DFT results

Crystal & Space group & System & Theory & Remark & Result \\
\hline
rhombohedral ordered Mg$_{0.5}$Zn$_{0.5}$Te & R3m, #160 & n-type carriers & HSE06 + SOC & - & maximum PF/τ at room temperature 1.6 ×10¹⁰ W/(m K² s); maximum PF/τ at 600 K 4.3 ×10¹⁰ W/(m K² s); maximum PF/τ at 900 K 13 ×10¹⁰ W/(m K² s) \\
Sr6TiIr2O12 & C2/m & - & DFT-r2SCAN & has imaginary modes & lowest phonon frequency ω$_{min}$ (imaginary shown as negative) -81 1/cm \\